Simulation summary

At the HSEsol level, the (110) surface of BaIr$_8$P$_4$ (space group I4/m) (22.0 Å thin film) shows a DOS near E$_F$ (about ±0.2 eV) of 0.294 states/eV per atom.
According to MACE-MPA-0 (machine-learned potential), RhPtO$_2$ (space group R$\bar{3}$m) has an average volume per atom of 12 Å^3/atom.
At the r²SCAN level, Cu$_8$Zn$_2$GaGe (space group P$\bar{1}$) shows a DOS near E$_F$ (about ±0.4 eV) of 0.252 states/eV per atom.
At the MACE-MPA-0 (machine-learned potential) level, the neutral O vacancy in cubic double perovskite Ba$_2$ZnReO$_6$ (40-atom supercell, elemental reference states) shows a defect formation enthalpy ΔH$_f$ of 4.7 eV.
At the r²SCAN level, FrCs$_2$NbO$_4$ (space group I$\bar{4}$2m) shows an average volume per atom of 26 Å^3/atom.
At the HSE06 level, the (001) surface of LiVSi2O6 (space group C2/c) (9.9 Å film) shows an average distance from each atom to its closest neighbor of 1.664 Å, a slab thickness between the outermost nuclei of 9.145 Å and a minimum nearest-neighbour distance of 1.561 Å.
At the PET-OMat-S (machine-learned potential) level, Ag$_2$GeS$_2$Te (space group Cmc2$_1$) shows a B$_0$ of 46 GPa.
At the HSE06 level, Ca$_9$Mg$_9$Pd$_{17}$AuSi$_{18}$ (space group R3m) shows a DOS near E$_F$ (about ±0.4 eV) of 0.341 states/eV per atom.